{"compound": "NbPdGe", "space_group": "I4/mmm", "method": "r2SCAN+rVV10", "volume [Å³/atom]": 15.9}
{"compound": "Pd5SnSi", "space_group": "P4/mmm", "method": "PBEsol", "volume [Å³/atom]": 15.4}
{"compound": "TiW2NbC4", "space_group": "Pmm2", "method": "MACE-MPA-0 (machine-learned potential)", "volume [Å³/atom]": 10.6}
{"compound": "ordered K0.5Na0.5NbO3", "space_group": "Pm", "method": "r2SCAN", "volume [Å³/atom]": 12.7}